Calculated properties

r2SCAN gives NaPS3 in P21/m, No. 11 a rigidity modulus of 5.4 GPa and a tensile modulus of 14 GPa. r2SCAN predicts that CrNiB in Cmcm, No. 63 (without spin polarization) has a cell volume per atom of 9.0 A^3/atom. r2SCAN predicts that MnRh2Zn in Fm-3m, No. 225 has a mass per unit volume of 10.01 g/cm^3, a cohesive energy of the solid of 4.36 eV atom⁻¹ and an electronic density of states at the Fermi level N(EF) of 0.599 per eV per atom. r2SCAN gives BaTh6Pt3 in P63mc, No. 186 a cell volume per atom of 29.6 A^3/atom.